Formula & Symmetry & Case & Method & Result & experiment \\
\hline
ordered Hf0.5Zr0.5S2 & P-3m1, #164 & -3% uniaxial strain along [1-100] & PBE+D3(BJ) & volume 21 A^3/atom & - \\
27R-SiC & R3m & +3% biaxial strain in the (0001) plane & DFT-LDA & electron band mass 0.36 m0 & unstrained SiC (α, wurtzite, P63mc): electron mass = 0.6 m_e \\